DFT results

Task: estimate the DFT (r2SCAN) result for the (11-20) surface of AlInAg6 (space group R-3) (film thickness 11.5 Å).
Answer: mean distance to the nearest neighbour 2.693 Å, distance between the film's outermost nuclei 10.04 Å and shortest distance between two atoms 2.609 Å